First-principles data

| formula | symmetry | method | high-frequency dielectric constant ε∞ (r2SCAN) |
|---|---|---|---|
| thortveitite (Sc2Si2O7) | C2/m | r2SCAN | 3.33 |